Relaxed structures from a DFT study of Br on As's site in Ga3AlAs4 (P-43m)

They can include metastable forms and reference structures, such as a clean host or a free molecule. Learned potentials proposed many of the starting structures, and made any amorphous part.

A periodic cell (Al6As23BrGa18, charge +1, net moment 1 μB), relaxed in DD-RSH-CAM:
48
Lattice="-5.6712 -5.6712 5.6712 -5.6712 5.6712 5.6712 -5.6712 0 -11.3425" pbc="T T T"
As -7.106 1.372 -7.077
Ga -8.254 -2.566 -5.938
Al -5.662 0.003 -5.651
Ga -8.522 2.821 -5.676
Br -9.962 -4.289 -4.273
As -9.925 1.397 -4.262
As -7.053 -1.405 -4.211
As -4.25 1.41 -4.248
Ga -11.341 2.82 -2.86
Ga -8.502 0.016 -2.839
Ga -2.827 -0.006 -2.84
Ga -5.657 2.824 -2.83
Ga -11.571 -2.605 -2.627
As -7.074 -4.233 -1.415
As -15.589 -1.414 -1.416
As -9.879 -1.408 -1.396
As -4.251 -1.408 -1.415
As -12.738 1.371 -1.443
As -7.084 1.418 -1.417
As -9.972 4.226 -1.393
Ga -8.501 -2.856 0.031
Al -11.316 0.002 0.003
Al -5.673 0.004 -0.012
Ga -8.49 2.83 0.008
As -12.73 -1.444 1.369
As -7.084 -1.405 1.404
As -1.427 -1.421 1.428
As -9.906 1.405 1.412
As -4.276 1.421 1.405
As -7.078 4.263 1.41
Ga -5.691 -2.859 2.799
Ga -8.5 -0.003 2.839
Ga -2.868 0.001 2.809
Ga -11.293 2.815 2.834
Ga -5.681 2.837 2.832
Ga -13.988 -0.228 3.022
As -9.932 -1.408 4.249
As -4.318 -1.398 4.222
As -7.084 -4.249 4.261
As -7.084 1.418 4.253
Al -5.748 5.588 5.606
Ga -8.545 -2.858 5.652
Al -11.34 -0.001 5.668
Al -5.675 0.02 5.674
Ga -8.509 2.832 5.655
As -7.126 -1.398 7.034
As -9.936 1.423 7.068
Ga -8.538 0.004 8.481

A periodic cell (Al6As23BrGa18), relaxed in DD-RSH-CAM:
48
Lattice="-5.6712 -5.6712 5.6712 -5.6712 5.6712 5.6712 -5.6712 0 -11.3425" pbc="T T T"
As -7.119 1.369 -7.087
Ga -7.697 -2.033 -6.436
Ga -8.512 2.829 -5.69
Al -5.779 -0.104 -5.639
Br -9.981 -4.304 -4.255
As -9.885 1.371 -4.298
As -4.301 1.376 -4.281
As -12.757 4.231 -4.198
As -7.107 -1.469 -4.1
Ga -11.32 2.731 -2.859
Ga -8.49 0.015 -2.815
Ga -2.866 0.015 -2.832
Ga -5.665 2.808 -2.838
Ga -11.562 -2.634 -2.653
As -7.089 -4.252 -1.393
As -9.882 -1.427 -1.402
As -4.244 -1.408 -1.378
As -12.752 1.329 -1.424
As -7.091 1.433 -1.387
As -9.989 4.201 -1.384
Ga -8.529 -2.87 0.045
Al -11.324 -0.008 -0.008
Al -5.683 0.01 0.005
Ga -8.5 2.84 0.03
As -12.742 -1.435 1.384
As -7.096 -1.422 1.405
As -9.925 1.406 1.424
As -4.287 1.45 1.395
As -7.099 4.276 1.438
Ga -5.69 -2.852 2.814
Ga -8.506 -0.005 2.836
Ga -2.928 -0.018 2.826
Ga -5.697 2.84 2.843
Ga -11.298 2.817 2.883
Ga -14.031 -0.219 3.024
As -9.949 -1.406 4.242
As -7.088 -4.264 4.264
As -4.339 -1.442 4.252
As -7.105 1.421 4.264
As -4.268 4.263 4.27
Ga -8.548 -2.851 5.634
Al -5.662 0.009 5.641
Al -11.349 -0.009 5.686
Ga -8.503 2.841 5.692
Al -5.753 5.592 5.655
As -7.12 -1.407 7.012
As -9.933 1.404 7.085
Ga -8.518 -0.021 8.496

A periodic cell (Al6As23BrGa18, charge +1, net moment 1 μB), relaxed in DD-RSH-CAM:
48
Lattice="-5.6712 -5.6712 5.6712 -5.6712 5.6712 5.6712 -5.6712 0 -11.3425" pbc="T T T"
As -7.127 1.387 -7.058
Ga -8.437 -2.725 -5.717
Al -5.626 0.041 -5.662
Ga -8.546 2.823 -5.662
As -7.015 -1.366 -4.268
As -9.929 1.398 -4.26
Br -10.168 -4.531 -4.074
Ga -8.47 0.012 -2.871
Ga -2.822 -0.002 -2.839
Ga -11.343 2.814 -2.85
Ga -11.563 -2.642 -2.648
As -7.06 -4.213 -1.425
As -15.583 -1.4 -1.425
As -9.882 -1.399 -1.425
As -4.254 -1.406 -1.422
As -12.752 1.428 -1.423
As -7.075 1.42 -1.434
As -9.953 4.207 -1.374
Ga -8.489 -2.827 0.013
Al -11.323 0.033 -0.026
Al -5.66 0.019 -0.019
Ga -8.488 2.804 0.017
As -9.893 -4.231 1.42
As -12.723 -1.436 1.355
As -7.059 -1.404 1.393
As -9.91 1.397 1.413
As -4.267 1.448 1.398
As -7.084 4.27 1.396
Ga -11.317 -2.833 2.833
Ga -5.647 -2.825 2.809
Ga -8.476 -0.001 2.822
Ga -2.861 0.015 2.791
Ga -11.303 2.854 2.798
Ga -5.682 2.853 2.824
Ga -13.971 -0.24 3.046
As -7.077 -4.223 4.243
As -9.908 -1.395 4.234
As -4.248 -1.391 4.211
As -7.071 1.415 4.25
Al -5.641 0.01 5.638
Ga -8.526 2.81 5.642
Al -5.818 5.538 5.583
Ga -8.53 -2.834 5.652
Al -11.336 -0.005 5.652
As -7.104 -1.38 7.032
As -9.94 1.409 7.061
As -7.133 4.205 7.097
Ga -8.508 0.039 8.495

A periodic cell (Al6As23BrGa18, charge +1, net moment 1 μB), relaxed in HSE06 with forces of up to 0.10 eV/Å left:
48
Lattice="-5.6712 -5.6712 5.6712 -5.6712 5.6712 5.6712 -5.6712 0 -11.3425" pbc="T T T"
As -7.106 1.371 -7.065
Ga -8.305 -2.617 -5.91
Al -11.337 0.025 -5.655
Al -5.631 -0.025 -5.661
Ga -8.491 2.835 -5.634
Br -10.184 -4.011 -4.521
As -7.059 -1.428 -4.219
As -9.917 1.412 -4.244
As -4.241 1.381 -4.249
As -12.743 4.249 -4.231
Ga -2.845 -0.041 -2.86
Ga -8.499 0.005 -2.836
Ga -11.303 2.835 -2.82
Ga -5.634 2.801 -2.822
Ga -11.582 -2.614 -2.633
As -15.571 -1.419 -1.401
As -9.882 -1.424 -1.391
As -4.253 -1.43 -1.416
As -12.722 1.37 -1.42
As -7.082 1.401 -1.419
As -9.899 4.205 -1.367
Ga -8.485 -2.887 0.023
Al -5.681 -0.021 -0.01
Ga -8.483 2.796 0.034
Al -11.313 -0.026 0.054
As -12.709 -1.467 1.439
As -7.098 -1.422 1.418
As -9.903 1.387 1.448
As -4.281 1.419 1.403
As -7.071 4.237 1.428
Ga -5.683 -2.848 2.804
Ga -2.855 0.029 2.785
Ga -14.11 -0.092 2.901
Ga -8.497 -0.023 2.859
Ga -11.321 2.781 2.864
Ga -5.673 2.829 2.851
As -7.134 -4.241 4.208
As -4.294 -1.371 4.204
As -9.911 -1.429 4.26
As -12.734 1.386 4.289
As -7.08 1.405 4.267
Al -5.798 5.602 5.546
Ga -8.538 -2.856 5.666
Al -11.324 -0.027 5.686
Ga -8.495 2.835 5.668
As -7.149 -1.372 7.06
As -9.925 1.431 7.083
Ga -8.549 0.037 8.503

A periodic cell (Al6As23BrGa18, charge +1, net moment 1 μB), relaxed in DD-RSH-CAM with forces of up to 0.11 eV/Å left:
48
Lattice="-5.6712 -5.6712 5.6712 -5.6712 5.6712 5.6712 -5.6712 0 -11.3425" pbc="T T T"
As -7.099 -1.425 -9.911
As -7.109 1.377 -7.071
Ga -8.307 -2.604 -5.898
Al -5.662 0.003 -5.653
Ga -8.528 2.818 -5.668
Br -9.963 -4.265 -4.283
As -9.93 1.387 -4.262
As -4.243 1.405 -4.251
As -7.065 -1.4 -4.221
Ga -11.337 2.819 -2.856
Ga -8.503 0.017 -2.833
Ga -2.826 -0.015 -2.837
Ga -5.654 2.814 -2.831
Ga -11.566 -2.612 -2.641
As -7.067 -4.239 -1.41
As -15.589 -1.42 -1.415
As -9.894 -1.402 -1.395
As -4.257 -1.407 -1.413
As -12.745 1.381 -1.445
As -7.078 1.418 -1.407
As -9.969 4.222 -1.388
Ga -8.506 -2.859 0.019
Al -11.326 0.012 0.003
Al -5.674 0 -0.002
Ga -8.494 2.826 0.016
As -12.724 -1.451 1.368
As -7.092 -1.41 1.399
As -9.918 1.409 1.418
As -4.271 1.421 1.411
As -7.073 4.263 1.407
Ga -5.698 -2.849 2.809
Ga -8.508 -0.006 2.834
Ga -2.859 0.001 2.812
Ga -11.307 2.822 2.836
Ga -5.681 2.836 2.834
Ga -13.964 -0.252 3.044
As -4.308 -1.39 4.218
As -7.095 1.424 4.246
As -7.085 -4.254 4.264
As -9.942 -1.409 4.253
Al -5.755 5.577 5.601
Ga -8.541 -2.857 5.657
Al -11.339 0.01 5.672
Al -5.68 0.018 5.668
Ga -8.513 2.834 5.655
As -7.13 -1.39 7.043
As -9.94 1.432 7.078
Ga -8.543 0.011 8.487
